First-principles data

crystal	system	functional	remark	result
amorphous In-Ga-Zn-O (In:Ga:Zn = 2:2:1)	O atom (bonded to 3 In and 1 Zn; 3.24 Å from the defect) at interstitial H (charge -1; as H on metal; nearest metals In at 1.9 Å, In at 2.0 Å, Zn at 2.5 Å, Ga at 2.7 Å and Zn at 3.1 Å)	HSE06 on r2SCAN geometries	such values missed their lab check; a learned potential made the glass; usually not the lowest form at this charge; includes a lasting rearrangement of the glass	C_Q(¹⁷O) -3.40 MHz
InGaZnO4 (amorphous, low density, 5.24 g/cm³)	O atom (bonded to 3 In and 1 Zn; 2.81 Å from the defect) at an O vacancy holding one H (charge +1; as H on metal; the missing O was bonded to 2 In and 1 Zn; nearest metals In at 2.0 Å, In at 2.1 Å, Zn at 2.2 Å, Zn at 3.1 Å and Ga at 3.2 Å)	r2SCAN	such values missed their lab check; a learned potential made the glass	C_Q(¹⁷O) 2.27 MHz; electric-field-gradient (EFG) asymmetry η 0.73
indium gallium oxide (amorphous, 1 In per 1 Ga)	O atom (bonded to 1 In and 2 Ga; 2.91 Å from the defect) at an O vacancy holding two H (charge 0; as two H on metals; the missing O was bonded to 2 In and 1 Ga; nearest metals Ga at 1.9 Å, In at 2.1 Å, In at 2.2 Å, Ga at 3.6 Å and In at 3.7 Å)	r2SCAN	such values missed their lab check; a learned potential made the glass	C_Q(¹⁷O) 2.82 MHz; electric-field-gradient (EFG) asymmetry η 0.10
amorphous Ga2O3	O atom (bonded to 3 Ga; 2.65 Å from the defect) (the 2nd highest in coupling of 3 such) at an O vacancy holding two H (charge +2; as one H on metal and a hydroxyl; the missing O was bonded to 3 Ga; nearest metals Ga at 1.8 Å, Ga at 1.9 Å, Ga at 2.4 Å, Ga at 3.1 Å and Ga at 3.5 Å)	HSE06 on r2SCAN geometries	such values missed their lab check; a learned potential made the glass	C_Q(¹⁷O) 4.80 MHz
amorphous In-Ga-Zn-O (In:Ga:Zn = 1:1:4)	O atom (bonded to 2 In and 1 Zn; 3.99 Å from the defect) at an O vacancy (charge +2; the missing O was bonded to 1 In and 3 Zn; nearest metals In at 2.0 Å, Zn at 2.4 Å, Zn at 2.4 Å, Zn at 2.5 Å and Zn at 3.1 Å)	HSE06 on r2SCAN geometries	such values missed their lab check; a learned potential made the glass	C_Q(¹⁷O) 4.81 MHz
amorphous In-Ga-Zn oxide (In:Ga:Zn = 5:1:6)	O atom (bonded to 4 In at 2.07 to 2.54 Å), defect-free, quenched sample 1	HSE06 on r2SCAN geometries	such values missed their lab check; a learned potential made the glass	C_Q(¹⁷O) 3.89 MHz
amorphous In-Ga-Zn-O (In:Ga:Zn = 1:4:1)	O atom (bonded to 1 In, 1 Ga and 1 Zn; 2.48 Å from the defect) at an O vacancy holding one H (charge -1; as H on metal; the missing O was bonded to 3 Ga; nearest metals Ga at 1.5 Å, Ga at 1.6 Å, Ga at 2.1 Å, Ga at 2.7 Å and Ga at 3.4 Å)	LAK on r2SCAN geometries	such values missed their lab check; a learned potential made the glass; metals trap two of the electrons, and in HSE06 such forms are almost never as stable as charge +1	C_Q(¹⁷O) 4.53 MHz
indium zinc oxide (amorphous, 1 In per 3 Zn)	O atom (bonded to 4 Zn; 2.74 Å from the defect) at an O vacancy holding one H (charge +1; as H on metal; the missing O was bonded to 2 In and 1 Zn; nearest metals Zn at 1.8 Å, In at 2.1 Å, Zn at 2.7 Å, In at 2.7 Å and Zn at 2.9 Å)	r2SCAN	such values missed their lab check; a learned potential made the glass; includes a lasting rearrangement of the glass	C_Q(¹⁷O) 2.71 MHz; electric-field-gradient (EFG) asymmetry η 0.57